Computed values

| Compound | Case | Method | Remark | Result |
|---|---|---|---|---|
| AlClI(ads) → AlI(ads) + Cl(ads) on Al-terminated Ni2Al3(10-11) | - | harmonic transition-state theory on optB88-vdW//rev-vdW-DF2 | the same calculation in rev-vdW-DF2 missed its lab check on barriers | lg(k_fwd/s⁻¹) at 200 °C 9.1; lg(k_fwd/s⁻¹) at 300 °C 9.6; lg(k_fwd/s⁻¹) at 400 °C 10.0; log10 of the reverse rate coefficient in s⁻¹ per surface site at 300 °C, for unit coverages of the reacting species 6.7 |
| Mo migration along the fcc Rh Σ11 (113)[1-10] symmetric tilt GB | - | DFT (r2SCAN) | this method missed its lab check | E_segr vs the solute in its ground-state site in bulk Rh (<0 = bound) -0.01 eV |
| amorphous oxide of Ga and Zn in the atomic ratio 1:5 | O atom (bonded to 1 Ga and 3 Zn at 1.86 to 2.20 Å), melt-quench model no. 5, without defects | DFT (r2SCAN) | such values missed their lab check; a learned potential made the glass | ¹⁷O QCC (C_Q) -2.55 MHz; EFG tensor asymmetry 0.75 |
| amorphous Ga-Zn oxide (Ga:Zn = 2:1) | Ga atom (with a share of the trapped electrons; neighbours O at 1.84, 1.85 and 1.95 Å; nearest metal Ga at 2.43 Å; 1.62 Å from the defect) at an O vacancy (charge 0; the missing O was bonded to 2 Ga and 2 Zn; nearest metals Ga at 1.6 Å, Ga at 1.8 Å, Zn at 2.5 Å, Zn at 2.6 Å and Zn at 2.8 Å) | DFT (r2SCAN) | such values missed their lab check; a learned potential made the glass | gallium-71 quadrupolar coupling C_Q -19.1 MHz; EFG tensor asymmetry 0.56 |
| sinoite (Si2N2O) | substitutional phosphorus on the silicon site, net magnetization 1 μB (q = 0), 0 μB (q = -1) | HISS + one-dimensional multiphonon theory with HSE06 coupling | one charge is never the lowest (negative U); it has rearranged away from the named sites; one vibration describes it poorly; from an extrapolated curve; other routes probably dominate; such values missed their lab check badly, and real capture can be far faster | direct multiphonon-emission cross section for valence-band hole capture at 300 K, q = -1 4.2e-21 cm² |
| monoclinic HfO2 | pair made of substitutional yttrium on the hafnium site and substitutional sulfur on the oxygen site, defect charge -1, O site with CN = 3, host d(O–Hf) = 2.04–2.14 Å | DFT (r2SCAN) | - | mean Bader charge per atom for 2 O atoms lying 3.4 Å from the defect center -1.36 e; mean Bader charge per atom for 2 O atoms lying 3.5 Å from the defect center -1.35 e; mean Bader charge per atom for 2 O atoms lying 3.9 Å from the defect center -1.33 e; net Bader charge of one hafnium atom located 4.0 Å from the centre of the defect 2.63 e |
| N vacancy plus F close to the interface between SiO2 and a polar face of GaN | depth 3.9 Å in the GaN, Ga-polar (0001) face against SiO2, interface 1 | DFT (r2SCAN) | one site in one model; the same calculation in HSE06 missed its lab check | E(+2/0) − E_V, with E_V of GaN 1.94 eV |
| amorphous indium gallium zinc oxide (In:Ga:Zn = 4:1:1 in atomic ratio) with interstitial oxygen | site hosting a peroxo group at defect charge 0, one O bound to two In (2.15, 2.37 Å) and the other to three In (2.15, 2.28, 2.38 Å) | DD-PBE0 | a learned potential made the glass; not checked against measurements, and a related check on crystals missed; a single hole may be bound too weakly; one site in one model; includes a lasting rearrangement of the glass | effective electron correlation energy (U) -0.55 eV |